Calculated properties

r2SCAN shifted to the HSE06 gap gives monoclinic Na2PaNpO6 (P21/c) a refractive index at long wavelengths of 1.99, an electronic permittivity of 3.95, a refractive index at 589 nm of 2.04, a birefringence at long wavelengths of 0.052, a birefringence at 589 nm of 0.057 and a Abbe number of 26.
r2SCAN+rVV10 shifted to the HSE06 gap gives rhombohedral Cs6ZnBr8 (R-3) a refractive index at long wavelengths of 1.72, an electronic permittivity of 2.97, a refractive index at 589 nm of 1.76, a birefringence at long wavelengths of 0.001, a birefringence at 589 nm of 0.001 and a Abbe number of 33.
r2SCAN+U shifted to the HSE06 gap gives triclinic La4Mn3TiO12 (P-1) a refractive index at long wavelengths of 2.45, an electronic permittivity of 5.98, a refractive index at 589 nm of 2.85, a birefringence at long wavelengths of 0.206, a birefringence at 589 nm of 1.045 and an onset of direct absorption at 1 per μm of 1.71 eV.
r2SCAN+rVV10 shifted to the HSE06 gap gives ZrBr2 (R3m) a refractive index at long wavelengths of 2.99, an electronic permittivity of 8.96, a refractive index at 589 nm of 4.43, a birefringence at long wavelengths of 0.942, a birefringence at 589 nm of 2.474 and an onset of direct absorption at 1 per μm of 1.91 eV.